## bare TiN(100) surface, surface Ti atom (bonded to 5 N, and to N of the adsorbate; 0.1 Å below the adsorbate-free surface's top heavy atom) beside intact adsorbed Zr(NMe2)4, coverage 0.86 × 10¹⁴ cm⁻²
RPBE ΔSCF on r2SCAN+rVV10 geometries results
remark: its lab check passed, but had no case like this
Ti 2p3/2 core-level shift with respect to the substrate line: -0.10 eV

## pristine C54 TiSi₂(001), surface Ti atom (bonded to 8 Si, and to F of the adsorbate; 0.1 Å above the adsorbate-free surface's top heavy atom) beside reacted WF6 (split into F4W (on Si and Ti), F (on Si and Ti) and F (on Ti)), coverage 0.64 × 10¹⁴ cm⁻²
RPBE ΔSCF on r2SCAN+rVV10 geometries results
remark: its lab check passed, but had no case like this; the thin slab distorts; the surface is metastable, as it has a lower form; other products may be lower
Ti 2p3/2 core-level shift with respect to the substrate line: 0.74 eV

## surface-hydroxylated anatase TiO₂(001) (4.7 OH_t/nm²), Ti atom (in C9H21O6Ti; bonded to 3 O, and to 2 O of the surface) of the adsorbed product of the step O-Ti(OiPr)3* + O3 → O-Ti(OiPr)2(OCMe2-OOOH)* (earlier: Ti(OiPr)4 binds at O-H and loses OiPr as iPrOH), coverage 0.78 × 10¹⁴ cm⁻²
PBEsol ΔSCF on r2SCAN+rVV10 geometries results
remark: not checked against measurements; the real surface's full reconstruction is left out; the product may have lower forms; less sure for a transition metal in a compound
core-level Ti 2p3/2 binding-energy shift (relative to Ti bonded to 4 O in gaseous Ti(OiPr)4): 0.29 eV